formula	symmetry	system	method	remark	result
TiB2	P6/mmm	AlB2-type, uniaxial tension along [0001], other stress components relaxed	r2SCAN	-	minimum eigenvalue of the acoustic tensor at 17.5% tensile strain 99.9 GPa; minimum eigenvalue of the acoustic tensor at 25% tensile strain 60.4 GPa
Ru	Fm-3m	in biaxial tension in (110), equal strains in the plane, free along its normal	r2SCAN	past the first instability in r2SCAN	stiffness of the softest long-wavelength acoustic mode at 4% biaxial strain 91.4 GPa; stiffness of the softest long-wavelength acoustic mode at 8% biaxial strain 72.4 GPa; stiffness of the softest long-wavelength acoustic mode at 12% biaxial strain 51.6 GPa